* tetragonal LaAuZn2Sn (I4mm): DFT-LDA near-Fermi-level density of states (DOS, window half-width ≈ 0.2 eV) 0.422 states/eV per atom
* rhombohedral Zn3InAlS6 (R3m), lattice fixed to that of Zn3GaAlS6: r2SCAN+D3(BJ)-ATM calculated smallest valence-to-conduction band gap at the same k-point 0.486 eV
* tetragonal CdAg6Al (P4/mmm): r2SCAN meta-GGA ρ(300 K) 5.8 uOhm cm
* orthorhombic RbBa2TaO5 (Immm): DFT (PBEsol) calculated smallest valence-to-conduction band gap at the same k-point 3.423 eV
* orthorhombic bromine(V) fluoride (Cmc21): HSE06+D3(BJ) lowest zone-center optical phonon frequency (negative if imaginary) -26.20 cm-1
* tetragonal CaY2Ru (P4/mmm): HSE06 hybrid DFT E_f -0.30 eV/atom
* rhombohedral Y2Ga2AlN5 (R3m): PET-OMat-S (machine-learned potential) (remark: without LO-TO splitting) maximum zone-center phonon frequency (no LO-TO splitting) 714 cm-1
* NaBaSb (P4/nmm): DFT (PBEsol) electron band mass 0.25 m0
* Ge3Sn4 (R3m): r2SCAN meta-GGA near-Fermi-level density of states (DOS, window half-width ≈ 0.4 eV) 0.078 states/eV per atom
* hexagonal SrLiBi (P63/mmc): MACE-MPA-0+D3(BJ) (machine-learned potential) modulus of rigidity (Hill average) 28.14 GPa, VRH Young's modulus 66.56 GPa, elastic constant C11 81.36 GPa, elastic constant C12 13.34 GPa, elastic constant C13 22.37 GPa, elastic constant C33 44.18 GPa
* hexagonal Mg2LaHgP3 (P63/mmc), under uniaxial strain of +1.2% in the [11-20] direction: DFT (PBEsol) average Poisson strain -0.371 %
* tetragonal BaCoNiP2 (I-4m2): HSE06 hybrid DFT V/N 18.1 Å3/atom
* tetragonal Rb4OBrI (I4mm): r2SCAN meta-GGA lowest zone-center optical phonon frequency (negative if imaginary) 28.93 cm-1
* orthorhombic Hf2Pb2CGe3 (Pmm2): HSE06 hybrid DFT V/N 25.9 Å3/atom
* Hf4PtCu (P4/mmm): DFT (PBEsol) E_f -0.44 eV/atom
* rhombohedral K2BaW2O8 (R-3m): optB86b-vdW (remark: doubtful) directionally averaged hole effective mass (harmonic mean) 4.531 m0
* PbNb2O6 (C2/m): HSE06+BSE exciton binding energy (lowest direct state) 0.510 eV, lowest bright exciton energy 3.488 eV, refractive index at 589 nm including excitonic effects 2.367; vs expt.: PbNb2O6 (phase not stated): refractive index 2.4 (at 671 nm, least principal value)
* triclinic ordered AgIn0.5Al0.5SSe (P1): HSE06 hybrid DFT V/N 24.7 Å3/atom
* cubic MgHf3N4 (Pm-3m), [001], [110] shear strain component = +2.4%: DFT (PBEsol) lowest zone-center optical phonon frequency (negative if imaginary) 138.0 cm-1
* MgWSe4 (C2/c): r2SCAN+rVV10 lowest zone-center optical phonon frequency (negative if imaginary) -36.55 cm-1
* orthorhombic ordered Sr0.25Ca0.75S (Cmmm): r2SCAN meta-GGA average electronic part of the relative permittivity 4.512, isotropically averaged refractive index n(λ → ∞) 2.124
* tetragonal ordered HgSn0.5Si0.5As2 (I-4): PET-MAD-S 1.6 (machine-learned potential) E_f -0.05 eV/atom
* tetragonal Ag2AlBS4 (I-4), (001) biaxial strain, ε∥ = +1.5%, ε⊥ = 0: HSE06 hybrid DFT calculated band gap Eg 3.13 eV
* fergusonite LuNbO4 (C2/c), +2% biaxial strain in the (001) plane: PBEsol0+SOC lowest zone-center optical phonon frequency (negative if imaginary) 104.5 cm-1
* cubic Ca3PbF8 (Pm-3m): rMS-RPBEl V/N 15.4 Å3/atom
* hexagonal Ti4SiC2As (P-6m2): HSE06 hybrid DFT V/N 12.9 Å3/atom
* hexagonal NbPdSi (P-62m): r2SCAN+rVV10 V/N 15.0 Å3/atom
* B2 CoGa, (111) biaxial strain, ε∥ = +3%, ε⊥ = 0: WC near-Fermi-level density of states (DOS, window half-width ≈ 0.2 eV) 0.775 states/eV per atom, mean magnitude of the group velocity on the Fermi surface 2.507 10⁵ m/s
* rhombohedral ordered In0.2Ga0.6Al0.2N (R3m): SevenNet-l3i5 (machine-learned potential) E_f -0.52 eV/atom
* β-elemental tin (I41/amd), (100) biaxial strain, ε∥ = +1.6%, ε⊥ = 0: r2SCAN meta-GGA lowest zone-center optical phonon frequency (negative if imaginary) 47.90 cm-1
* La2Cu3Si (Pmm2): AM05 V/N 20.5 Å3/atom
* tetragonal AgCu2Br4 (I-4), lattice fixed to that of AgCu2I4: GFN1-xTB (tight binding) (remark: without LO-TO splitting) maximum zone-center phonon frequency (no LO-TO splitting) 194 cm-1